Computed values

[PBEsol] Li2ZnCl4 (space group I41/amd), Te substituting for Cl, 1 in 16 (remark: doubtful): total spin magnetic moment of the cell = 0.333 μB, maximum local spin moment = 0.119 μB
[PBE] ordered Ge1.5Si1.5N4 (space group Cc, No. 9), gallium atom occupying a germanium lattice site (site 2 of 3), 1 of 6 replaced (remark: doubtful: the moment doesn't fit the electron count, so bands are partly filled on this k-mesh): total spin magnetic moment of the cell = 0.500 μB, maximum local spin moment = 0.110 μB